Simulation summary

We ran DFT (LDA) on a (001) thin film of In1 O4 V1 (about 7 Å thick) and found that its electron affinity (EA) is 5.10 eV. We ran vdW-DF2 on a sheet of Sb3AsS6 [Pmc21] (2 layers) (remark: doubtful) and found that its electron affinity (EA) is 5.27 eV.